- TiCdTeO₆ (P-31c, #163): HSE06 computed minimum direct band gap 4.33 eV, computed band-gap energy (incl. SOC) 3.96 eV, computed direct band gap with SOC 4.33 eV
- CsKF3 (P21/m): HSE06 computed minimum direct band gap 3.24 eV
- C₂H₄CdN₈O₂ (P-1, #2): HSE06 computed minimum direct band gap 4.85 eV, computed band-gap energy (incl. SOC) 4.85 eV
- FeNiTe₂ (P-4m2, #115): HSE06 computed minimum direct band gap 1.17 eV